At the PET-OMat-S (machine-learned potential) level, La₄SeS₃ [Pm3̄m, cubic] shows a bulk modulus of 79 GPa. According to PBEsol, Sc₂CF₂ MXene [P3̄m1, trigonal] has a bulk modulus of 52 GPa. At the PET-OMAD-S (machine-learned potential) level, Hf₂SiGe [P4/mmm, tetragonal] shows a bulk modulus of 122 GPa. According to PBEsol, TiMoW4PtAl [Pm] has a bulk modulus of 262 GPa. According to PET-OMat-S (machine-learned potential), Ta₂WCo₁₂ [I4/m, tetragonal] has a bulk modulus of 196 GPa. At the PET-OMAD-S (machine-learned potential) level, irarsite (IrAsS) [P2₁3, cubic] shows a bulk modulus of 167 GPa. According to PBEsol, V2Mo2Al3 [R-3m] has a bulk modulus of 182 GPa. According to MACE-MPA-0 (machine-learned potential), ScRu3Sn2 [P-3m1] has a bulk modulus of 182 GPa.